## CoO<sub>2</sub>Pd delafossite
PBEsol+DMFT results
largest long-lived d-shell local moment in the paramagnetic state: 0.061 μB
largest unscreened (instantaneous) d-shell local moment: 1.031 μB
quasi-particle mass in units of the bare band mass: 1.220

## CNVZr<sub>3</sub> [Imm2, orthorhombic]
PBEsol+DMFT results
largest long-lived d-shell local moment in the paramagnetic state: 0.313 μB
largest unscreened (instantaneous) d-shell local moment: 1.895 μB
quasi-particle mass in units of the bare band mass: 1.222

## AlNiSb [F-43m, cubic]
PBEsol+DMFT results
largest long-lived d-shell local moment in the paramagnetic state: 0.030 μB
largest unscreened (instantaneous) d-shell local moment: 0.942 μB
quasi-particle mass in units of the bare band mass: 1.097

## Ti3Pt2CoAl3 [P-62m]
PBEsol+DMFT results
largest long-lived d-shell local moment in the paramagnetic state: 0.336 μB
largest unscreened (instantaneous) d-shell local moment: 1.592 μB
quasi-particle mass in units of the bare band mass: 1.292